{"compound": "TiGeO4", "space_group": "P21212", "method": "HSE06", "calculated bandgap [eV]": 3.8}
{"compound": "rhombohedral Cd3SeTe3Zn", "space_group": "R3m", "method": "HSE06", "calculated bandgap [eV]": 1.3}
{"compound": "tetragonal AgZn5", "space_group": "P4/mmm", "system": "with the lattice vectors of Au5Ag", "method": "HSE12s", "calculated bandgap [eV]": 0.0}
{"compound": "trigonal Se", "space_group": "P3121", "system": "-3% biaxial strain in the (0001) plane, other dimensions held", "method": "HSE06+D3(BJ)", "calculated bandgap [eV]": 1.5, "experiment": "unstrained Se (hexagonal, P3121): band gap = 1.79 eV (polycrystal, 298 K, indirect, from fit to absorption edge, photovoltaic absorption edge)"}
{"compound": "tetragonal MgRb2Sb2Sr", "space_group": "P-4m2", "system": "with the lattice vectors of Rb2CaMgSb2", "method": "optB88-vdW", "calculated bandgap [eV]": 1.1}
{"compound": "rhombohedral Rb4SSe", "space_group": "R-3m", "method": "r2SCAN", "calculated bandgap [eV]": 2.2}
{"compound": "HfRh2Ga", "space_group": "I4/mmm", "method": "HSE06", "calculated bandgap [eV]": 0.0}
{"compound": "rhombohedral Be2CdSe5Zn2", "space_group": "R3m", "method": "HSE06", "calculated bandgap [eV]": 2.4}
{"compound": "orthorhombic Ag2Se3Si", "space_group": "Cmc21", "method": "PBEsol+D3(BJ)", "calculated bandgap [eV]": 0.4}
{"compound": "TiSnPtSe6", "space_group": "P3m1", "system": "+1.2% biaxial strain in the (0001) plane", "method": "HSE06+D3(BJ)", "calculated bandgap [eV]": 0.0}
{"compound": "LaSc2Al3", "space_group": "P4/mmm", "method": "HSE06", "calculated bandgap [eV]": 0.0}
{"compound": "GaAlN2", "space_group": "R-3m", "system": "at 12 GPa", "method": "rSCAN", "calculated bandgap [eV]": 3.3}
{"compound": "rhombohedral CdNS3", "space_group": "R-3", "method": "HSE06+D3(BJ)", "calculated bandgap [eV]": 0.0}
{"compound": "A15 IrV3", "space_group": "Pm-3n", "system": "+3.6% (111) biaxial strain", "method": "HSE06", "calculated bandgap [eV]": 0.0, "experiment": "unstrained IrV3 (A15, Pm-3n): band gap = 0 eV (a metal, no gap)"}
{"compound": "double perovskite La2NaO6Ta", "system": "under +1.5% shear between [010] and [100]", "method": "DD-RSH-CAM", "calculated bandgap [eV]": 7.1}
{"compound": "Pt7Al", "space_group": "Fm-3m", "system": "on the lattice of Ir7Al", "method": "PBEsol", "calculated bandgap [eV]": 0.0}
{"compound": "4H-Cu", "space_group": "P63/mmc", "method": "PBEsol", "calculated bandgap [eV]": 0.0, "experiment": "Cu (phase not stated): band gap = 0 eV (a metal, no gap)"}
{"compound": "cubic O2Zr", "method": "HISS", "calculated bandgap [eV]": 6.0, "experiment": "band gap = 5.8 eV (cubic fluorite, indirect)"}
{"compound": "cubic Co3Mn4Ni", "space_group": "Im-3m", "method": "WC", "calculated bandgap [eV]": 0.0}
{"compound": "triclinic PSe4Y", "space_group": "P-1", "method": "HSEsol", "calculated bandgap [eV]": 2.1}
{"compound": "tetragonal BeCu2S4Si", "space_group": "I-42m", "method": "optB88-vdW", "calculated bandgap [eV]": 1.6}
{"compound": "monoclinic AuBr", "space_group": "C2/m", "system": "with the lattice vectors of AuI", "method": "DD-RSH-CAM", "calculated bandgap [eV]": 3.0}
{"compound": "monoclinic AlAsIn3Sb3", "space_group": "Cm", "method": "HSE06", "calculated bandgap [eV]": 0.4}
{"compound": "wurtzite CdSe", "space_group": "P63mc", "system": "under 6 GPa pressure", "method": "r2SCAN", "calculated bandgap [eV]": 1.3, "experiment": "CdSe (P63mc) at ambient pressure: band gap = 1.8 eV (295 K)"}
{"compound": "rhombohedral In5N4", "space_group": "R-3m", "system": "with the lattice vectors of Sc5N4", "method": "HSE06+D3(BJ)", "calculated bandgap [eV]": 0.0}
{"compound": "orthorhombic AlCoNiRh", "space_group": "Pmmm", "method": "HSE06", "calculated bandgap [eV]": 0.0}
{"compound": "monoclinic CdHgSe4Zn2", "space_group": "Cm", "system": "[100] axis strained by +2%, remaining dimensions unchanged", "method": "B1WC", "calculated bandgap [eV]": 1.1}
{"compound": "rhombohedral As3In4N", "space_group": "R3m", "system": "-2.4% (0001) biaxial strain", "method": "HSE06", "calculated bandgap [eV]": 0.0}
{"compound": "Lu2TeS", "space_group": "R3m", "method": "HISS", "calculated bandgap [eV]": 0.0}
{"compound": "kesterite Cu2Se4SnZn", "system": "-2% (001) biaxial strain", "method": "LDA", "calculated bandgap [eV]": 0.0, "experiment": "unstrained Cu2Se4SnZn (kesterite, I-4): band gap = 1.0 eV (approximate value)"}
{"compound": "RbCuSe", "space_group": "I4/mmm", "method": "DD-RSH-CAM", "calculated bandgap [eV]": 3.6}
{"compound": "trigonal Cd3MgSe4", "space_group": "P3m1", "method": "HSE06", "calculated bandgap [eV]": 1.9}